First-principles data

PBEsol at r²SCAN's lattice predicts that the C_Al-Ga_Al complex in sapphire (aluminum(III) oxide) (charge +3, C1 symmetry, local vibrational mode: the 2nd highest of 3) (remark: its lab check passed, but had no case like this) has a harmonic vibrational frequency of 1373 cm^-1.
DFT-r2SCAN predicts that Re on Al's site in wurtzite AlN (P63mc) (charge +4) has a ⟨q_Bader⟩ over 4 N atoms at 1.8 Å from the defect centre of -1.69 e, a N Bader charge (one atom, 3.0 Å from the defect center) of -2.38 e and a ⟨q_Bader⟩ over 12 Al atoms at 3.2 Å from the defect centre of 2.40 e.
DFT-HSE06 predicts that N on O's site near the interface of SiO2 on Si3N4 (5.2 Å into the amorphous SiO2 from interface 2, at a site bonded to 2 Si) (remark: one site in one model; not converged with the cell's size; this method missed its lab check; includes rebonding) has an unrelaxed trap level (0 → -1, initial-state geometry) above the valence band top of amorphous Si3N4 of 2.92 eV, a relaxation energy after the vertical transition from charge 0 to -1 of 2.08 eV and a ΔQ = (Σ m_i ΔR_i²)^½ between charge states 0 and -1 of 13.6 amu^½ Å.
DFT-HSE06 gives the P_C-v_C complex in 4H-carborundum (hk configuration on the C sublattice, M = 1 μB (q = +2) and 0 μB (q = +1), metastable geometry in the +2 charge state) (remark: from an extrapolated curve; such barriers missed their lab check, and real ones can be far lower) a classical barrier for electron capture at charge state +2 (configuration-coordinate diagram) of 1.96 eV.
rev-vdW-DF2 predicts that the transition-state structure for F diffusing into PtSi(011) (Si termination) (axes b < a < c, the most weakly bound atom of an adsorbed layer of 10.1 F atoms/nm² (8 per cell), with the others left on the surface, between its most stable site on the surface and that up to 2.37 Å deep) (remark: the layer reconstructs the surface, and other reconstructions may be lower; the saddle leads to a state with a displaced host atom; the saddle leads to a state with another adatom moved) has a largest atomic displacement in the host lattice caused by all the cell's fluorine atoms together of 2.08 Å and a substrate deformation energy per supercell caused by all its F atoms of 5.29 eV.
transition-state theory with Eckart tunneling on r²SCAN-D4//ωB97X-D3(BJ) predicts that the gas-phase reaction of PtCl2(CO)2 with CH3C(O)OH to form Pt(CH3C(O)O)Cl(CO)2 by proton transfer and HCl elimination (remark: the same calculation in ωB97M-V missed its lab check on rates) has a common logarithm of the high-pressure limiting rate coefficient in cm³ molecule⁻¹ s⁻¹ at 100 °C of -20.0, a common logarithm of the high-pressure limiting rate coefficient in cm³ molecule⁻¹ s⁻¹ at 200 °C of -18.2, a common logarithm of the high-pressure limiting rate coefficient in cm³ molecule⁻¹ s⁻¹ at 300 °C of -17.5 and a common logarithm of the high-pressure limiting rate coefficient in cm³ molecule⁻¹ s⁻¹ at 400 °C of -17.1.
DFT-r2SCAN gives a Ga atom (neighbours O at 1.81, 1.85, 1.86 and 1.91 Å; nearest metal Zn at 2.77 Å; 4.57 Å from the defect) at an O vacancy holding one H (charge 0; as H on metal; the missing O was bonded to 2 Ga and 1 Zn; nearest metals Ga at 1.7 Å, Ga at 2.0 Å, Zn at 2.1 Å, Zn at 2.5 Å and Zn at 3.4 Å) in amorphous Ga-Zn oxide (Ga:Zn = 1:2) (remark: a learned potential made the glass; this form is never the stable one in HSE06) an integrated s spin density within the atom's PAW sphere of 0.003 electrons, a p component of the local spin magnetization in the PAW sphere of 0.002 electrons and an atomic d spin population ρ_d within the PAW radius of 0.001 electrons.
LAK on r²SCAN geometries predicts that an In atom (bonded to 5 O; 3.92 Å from the defect) at an O vacancy with one H 2.2 Å away (charge -1; as H on metal; the missing O was bonded to 2 In and 1 Zn; the metals nearest to the vacant site are In at 1.6 Å, In at 1.8 Å, Zn at 2.3 Å, In at 3.2 Å and In at 3.3 Å) in amorphous In-Zn oxide (In:Zn = 1:1) (remark: such values missed their lab check, which had only other elements; a learned potential made the glass; the structure isn't a minimum in HSE06; it may ionize in a larger cell; metals trap two of the electrons, and in HSE06 such forms are almost never as stable as charge +1) has a ¹¹⁵In NMR quadrupolar coupling parameter C_Q of -200 MHz.
HISS gives Ti_Si near the Si4O5N2/Si(001) interface (distance from interface 1 into the Si: 3.1 Å) (remark: one site in one model) a trap energy E_T − E_V for the 0/-1 transition, referenced to the Si valence band of 0.87 eV.
LAK on r²SCAN geometries predicts that an In atom (bonded to 5 O at 2.08 to 2.18 Å) in amorphous In-Ga-Zn oxide (In:Ga:Zn = 3:2:1) (defect-free, quenched sample 6) (remark: such values missed their lab check, which had only other elements; a learned potential made the glass) has a ¹¹⁵In NMR quadrupolar coupling parameter C_Q of -93 MHz.
DFT-r2SCAN predicts that an O atom (bonded to 4 Zn; 3.21 Å from the defect) at an O vacancy (charge 0; the missing O was bonded to 2 In and 2 Zn; nearest metals Zn at 1.8 Å, In at 2.2 Å, In at 2.2 Å, Zn at 2.4 Å and Zn at 3.1 Å) in amorphous ternary oxide containing indium and zinc in a mole ratio of 1 to 3 (remark: such values missed their lab check; a learned potential made the glass; it may ionize in a larger cell) has a ¹⁷O quadrupolar coupling constant C_Q of 2.31 MHz and an EFG asymmetry parameter η of 0.73.
r²SCAN-D4/SMD//B3LYP-D4 predicts that the aqueous cleavage of the Si-N bond of Si(OPO(OH)2)(OH)2-NHSiH3 (a cluster model of nitride in phosphoric acid) by H3PO4 with H3O⁺ (3 further explicit waters, etchant at 1 mol/L, its parts already together, associative path) (remark: this method missed its lab check) has a Gibbs energy change ΔG for forming the prereaction complex from the separated reactants at 25 °C of -10.8 kJ mol⁻¹, a ΔG‡(TS1) vs. separated reactants (Si–O formation + H transfer, 25 °C) of 3.5 kJ mol⁻¹, a ΔG_IM relative to the sum of the isolated reactants (adduct intermediate, T = 25 °C) of -24.3 kJ mol⁻¹, a Gibbs energy of the Si–N cleavage transition state (TS2) at 25 °C measured from the reactants at infinite separation of 1.2 kJ mol⁻¹ and a ΔG_PC relative to isolated reactants (T = 25 °C) of -82.0 kJ mol⁻¹.
DFT-r2SCAN predicts that an In atom (bonded to 6 O; 2.82 Å from the defect) at interstitial H (charge +1; as a hydroxyl; nearest metals In at 2.7 Å, In at 2.8 Å, Zn at 2.9 Å, Zn at 2.9 Å and Ga at 3.1 Å) in amorphous phase of In-Ga-Zn-O with 1:1:2 cation stoichiometry (remark: such values missed their lab check, which had only other elements; a learned potential made the glass) has a ¹¹⁵In NMR quadrupolar coupling parameter C_Q of 223 MHz and an EFG asymmetry parameter η of 0.60.
ωB97M-V//r²SCAN+rVV10 predicts that the etch step (*As)(*AsH)(*F)InF2 → the surface without it + InF3(g) (InF3 leaving; once the site has reacted with 3 HF) on pristine InAs(110) surface (cell area 1.57 nm²) (remark: not checked against measurements; it's only for a move to another site; the saddle may be that of another motion) has an activation energy of 0.75 eV, a reverse barrier height referenced to an intermediate of 0.66 eV and an effective barrier including desorption, defined as the largest rise from any state to a later state of 2.45 eV.
DFT-r2SCAN predicts that V_N near the SiO2/Al0.25Ga0.75N interface on the polar faces of Al0.25Ga0.75N (3.9 Å into the Al0.25Ga0.75N from interface 1, the metal face, (0001), of Al0.25Ga0.75N against SiO2, total charge +2, reaction: H in the N vacancy → the vacancy + H on a nearby anion) (remark: one path at one site in one model; the products have a lower arrangement; not checked against measurements) has an activation energy for the reverse reaction, E_a,r of 0.86 eV and a ΔE_rxn of 1.21 eV.
RPBE predicts that diffusion of the pair of substitutional Cu and a vacancy on Ta sites along the (10-12) twin boundary in WC-type TaN (remark: not checked against measurements; the defect probably lies lower away from the boundary; not relaxed in its magnetic state) has an energy of the defect at the boundary minus that of the same defect in bulk TaN of -1.24 eV.
DFT-r2SCAN predicts that vacancy-mediated migration of lithium in PtAl2 (platinum dialuminide) (Fm-3m) (substituting for Al, as a complex with a vacant Al site) has a Bader charge on Li at the saddle point of 0.85 e, a m_Li at the TS of 0 μB, a relaxation volume at the saddle point of -4.6 Å³, a minimum Li-Pt distance at the transition state of 2.58 Å and a minimum Li-Al distance at the transition state of 2.87 Å.
r²SCAN+rVV10 gives the etch step HCl(g) → Cl (on 3 Pd) + H (on 3 Pd) (HCl breaking its H-Cl bond) on clean Pd(111) surface (cell area 1.05 nm²) (remark: not checked against measurements; r2SCAN+rVV10's magnetism here may be an artefact) an adsorption energy E_ads prior to reaction, with negative values for exothermic adsorption of -0.51 eV and an energy of reaction, separated reactants to product of -1.62 eV.
DFT-r2SCAN predicts that In replacing Hf near the interface of an amorphous HfO2 layer on amorphous InGaZn4O7 (1.1 Å deep in the a-HfO2 layer measured from interface 2, bonded to 6 O) (remark: one site in one model; a metastable level in HSE06; involves a charge at which the stack's own anions bond to each other; the same calculation in HSE06 missed its lab check) has a (+1/0) charge transition level above the a-InGaZn4O7 VBM of 0.55 eV.
TASK gives O_i near the amorphous-Al2O3/β-Ga2O3(-201) heterointerface (4.2 Å into the β-Ga2O3 from interface 1, bonded to 2 O at charge +2, bonded to 3 Ga at charge -2) (remark: one site in one model; not converged with the cell's size; the same calculation in HSE06 missed its lab check) a (0/-2) defect level above E_V of β-Ga2O3 of 2.26 eV.
DFT-PBEsol gives polar orthorhombic (Pca21) Hf0.5Zr0.5O2 with Sn on 6.25% of the cation sites ((001) film at 0% biaxial strain, one quasi-random Hf15Zr15Sn2O64 cell, uniform polarization reversal through the tetragonal structure) (remark: not checked against measurements) a ΔE_sw (switching barrier) of 56.9 meV per formula unit, a ΔE between final and initial polarization states, E_final − E_initial, with dopants kept on their original sites of 1.0 meV per formula unit and a P_s along c (ΔP/2) of 52.8 μC/cm2.
DFT-PBEsol gives interstitial H in a stack of amorphous SiO2 between TaN(001) electrodes with 4.0 extra O per nm² (at a depth of 3.2 Å into the electrode from interface 1, 8.0×10¹³ cm⁻²) (remark: one site in one model) a net Bader charge of the H atom of -0.46 e.
RPBE + harmonic transition-state theory on rescaled r²SCAN geometries and vibrations predicts that chlorine interstitial migration in WSi2 (tungsten silicide) (I4/mmm) (along the fastest diffusion direction, in the (001) plane) (remark: not checked against measurements; most of the impurity would be trapped at vacancies, so a measured diffusivity would be lower) has a common logarithm of the diffusion constant in m² s⁻¹ at 100 °C of -28.1, a common logarithm of the diffusion constant in m² s⁻¹ at 400 °C of -18.4, a common logarithm of the diffusion constant in m² s⁻¹ at 800 °C of -13.9, an apparent activation energy of the diffusion coefficient at 400 °C of 1.61 eV and a log10 of the diffusion pre-exponential factor D_0 (m²/s) at 400 °C of -6.3.
rev-vdW-DF2 predicts that Co(CH2CHCH2)(CO)3(ads) → Co(CH2CHCH)(CO)3(ads) + H(ads) on Si-terminated CoSi2(111) at an H precoverage of 8.1 nm⁻² (A = 1.49 nm²) (remark: this method missed its lab check on clean surfaces' barriers; the layer has a lower arrangement that the search missed; the barrier may be far too high, as the path may not begin at the reactant's lowest pose; any barrier to entering the layer is left out) has a transition-state energy relative to the gas-phase reactant of -0.32 eV.